Computed values

Crystal  Case  Functional  Remark  Result
single Li impurity atom in densified SiO2 glass  charge state +1, averaged over cells  r²SCAN  the glass is a bond-switching model  Bader atomic charge of Li at the TS of the hop 0.92 e; net spin moment at the transition state of migration 0 μ_B; nearest-neighbor distance of Li at the transition state of migration 1.85 Å; elastic strain energy of the glass network at the migration transition state 0.58 eV
hydroxylated anatase TiO2(001) surface with a terminal OH density of 4.7 nm⁻²  reaction O-H* + TiCl4 → O-TiCl3* + HCl (first ligand exchange), 1.28 nm² surface cell  ωB97M-V//r²SCAN+rVV10  r2SCAN+rVV10 missed its lab check on barriers; other bonds change too  apparent activation energy (TS relative to the separated reactants) -0.54 eV; barrier for the back reaction of the adsorbed products 0.12 eV
first transition state in the aqueous cleavage of the Si-O bond of SiH(SiH3)2-OH (a cluster model of silicon) by F⁻  3 further explicit waters, etchant at 1 mol/L, associative path; at this point: Si-F forms  B3LYP-D4/C-PCM  -  length of the Si–O bond to the leaving group 1.703 Å; magnitude of the unstable-mode frequency 103 1/cm; Si-F distance (forming bond) 2.155 Å; angle between the forming bond and the leaving-group bond 81 deg
Si  Mn at a substitutional site, charge -1, spin 2, about Cs symmetry, nucleus: Mn with 4 Si at 2.43 to 2.47 Å, part of the defect and with the most spin  PBEsol on HSE06 geometries  transition-metal guests' couplings missed their lab check; may be spin-contaminated; the orbital term is left out, and may be large  isotropic ⁵⁵Mn HFC a_iso -29.5 MHz; uniaxial hyperfine parameter b of manganese-55 (defined by A∥ = a + 2b) -6.93 MHz